Simulation summary

crystal & system & theory & remark & 2D density of O(film)···W(electrode) close contacts [per nm²] & min. contact length (film O to electrode W) [Å] & average O(film)–W(electrode) contact distance [Å] & 2D density of Zr(film)···W(electrode) close contacts [per nm²] & min. contact length (film Zr to electrode W) [Å] & average Zr(film)–W(electrode) contact distance [Å] \\
\hline
shorted metal-ferroelectric-metal structure of Pca2_1 Hf0.5Zr0.5O2(001) with W(110) as top and bottom electrodes & 8 cation planes thick, ordered alloy, bcc W strained to fit the film, abrupt single-domain model, polarization counted from cubic fluorite, with 1 O added for each outermost cation at its top interface, polarized toward the top interface, at the interface that the polarization points away from & r2SCAN+rVV10 & not checked against measurements & 18.9 & 2.07 & 2.18 & 13.9 & 2.93 & 3.40 \\